Computed values

Q: What does r²SCAN give for a neutral Au vacancy in BaAu2P4 in Fddd (Au-rich)?
A: The formation energy is 1.0 eV.

Task: estimate the r2SCAN with HSE06 band edges result for the point defect V_Co in half-Heusler HfCoSb (defect formation energy minimized over growth conditions).
Answer: formation energy with Fermi level in mid gap 0.76 eV

Task: estimate the r2SCAN with HSE06 band edges result for the point defect V_Ti in PbTiO3 in C2/c, #15 (crystallographic site 4e, x/a = 0, y/b = 0.7, z/c = 0.25).
Answer: transition level above valence band (+1/0) 0.67 eV, transition level below conduction band (+1/0) 3.18 eV, transition level above valence band (0/-1) 1.33 eV, transition level below conduction band (0/-1) 2.52 eV, transition level above valence band (-1/-2) 1.43 eV and transition level below conduction band (-1/-2) 2.42 eV

Task: estimate the DD-RSH-CAM result for F on S's site in AgCuCdSiS4 in I-4.
Answer: transition level above valence band (+1/0) 2.24 eV, transition level below conduction band (+1/0) 0.48 eV, transition level above valence band (0/-1) 2.56 eV and transition level below conduction band (0/-1) 0.16 eV

Q: What does r2SCAN with HSE06 band edges give for the point defect Na_K in KPO3 in P21/c, #14 (Wyck. 4e, frac. coords 0.23 0.08 0.88, defect's lowest-energy growth limit)?
A: The formation energy with Fermi level in mid gap is 0.06 eV.

Q: What does r²SCAN give for Co8Zn(100) in I4/mmm, #139 (top layer 3 Co, then 3 Co)?
A: The work function is 4.3 eV.

Task: estimate the r2SCAN with HSE06 band edges result for the point defect O_i in okayamalite (Ca2SiB2O7).
Answer: transition level above valence band (-1/-2) 3.12 eV and transition level below conduction band (-1/-2) 4.60 eV

Task: estimate the HSE06 result for Li migration by the interstitial mechanism in GaP (zinc-blende, charge +1).
Answer: migration barrier (in all three dimensions) 0.65 eV

Q: What does r²SCAN give for the (001) surface of Y3CoSi3 in C2/m (ending in Si over Y)?
A: The work function is 3.0 eV.

Task: estimate the HSE06 result for TiMnIrGe(111) in F-43m, #216 (top layer Ti, then Ir, from the bulk band edges).
Answer: ionization potential 3.5 eV

Q: What does r2SCAN with HSE06 band edges give for the point defect K_Si in 4H-SiC (2a site (0, 0, 0), most favorable growth conditions for the defect)?
A: The formation energy with Fermi level at valence band top (charge +1) is 7.95 eV, the formation energy with Fermi level at valence band top (charge 0) is 9.22 eV, the formation energy with Fermi level at valence band top (charge -1) is 11.10 eV, the formation energy with Fermi level at valence band top (charge -2) is 13.34 eV and the formation energy with Fermi level at valence band top (charge -3) is 15.96 eV.

Q: What does r²SCAN give for a nearest-neighbor As_Si–Al_Si pair in Si?
A: The binding energy (positive if they attract) (Al_Si(-1) + As_Si(+1) → Al_Si–As_Si(0)) is 0.82 eV.

Q: What does r²SCAN give for Ca3Si2As4(010) in P21/c, #14 (top layer Ca2As, then As)?
A: The filled surface states above valence top is 0.11 eV and the tensile surface stress averaged over directions is 0.8 N/m.

Task: estimate the r²SCAN result for the (101) surface of MgRh3Al2 in P4/mmm (ending in RhAl over MgRh).
Answer: tensile surface stress averaged over directions 1.2 N/m

Task: estimate the r2SCAN with HSE06 band edges result for Si on Al's site in Al4SnO7 in Pmn21 (site 4b at 0.12 0.17 0).
Answer: zero phonon line (hole capture at charge 0) 3.85 eV, relaxation energy (hole capture at charge 0) 1.09 eV, mean phonon energy (hole capture at charge 0) 55 meV, lower bound on the Huang Rhys factor (hole capture at charge 0) 19.7, classical barrier to nonradiative capture (hole capture at charge 0) 1.75 eV and emission peak if radiative (hole capture at charge 0) 2.76 eV

Task: estimate the r2SCAN+rVV10 with HSE06 band edges result for Sn on S's site in beta-SnS in Cmcm (remark: further charges may be stable; By its imaginary polar vibration the perfect crystal would distort at 0 K, and these numbers are for the undistorted form).
Answer: unpaired electrons (charge +4) 0.00, unpaired electrons (charge +2) 0.00, unpaired electrons (charge 0) 0.00, unpaired electrons (charge -1) 1 and unpaired electrons (charge -2) 0.00